Formula; Symmetry; System; Method; Mean density of states in a window of roughly ±0.4 eV centred on E_F [states/eV per atom]
LiPd2Sb; Fm-3m; neutral Li-on-Sb antisite, 32-atom cell; DFT (PBEsol); 0.420
orthorhombic Al1 Ga1 N1 P1; Pmm2, No. 25; Sn_Ga, site fraction 1/8; DFT (PBE); 0.071
tetragonal titanium nitride; I4/mmm, No. 139; neutral Nᵢ, 32-atom simulation cell, -4.5% equibiaxial strain parallel to (001); DFT (LDA); 0.334
triclinic Ge2 Pb1 Si1; P1, No. 1; neutral V_Pb (site 2 of 2), 32 atoms/cell; DFT (r2SCAN); 0.257